AlSc$_{2}$Y$_{3}$N$_{6}$ (P3m1, no. 156), P3m1 order with 14% unlike pairs / PET-MAD-S 1.6 (machine-learned potential) / configurational energy relative to the ordered P3m1 structure containing 29% unlike pairs 8.760 meV atom⁻¹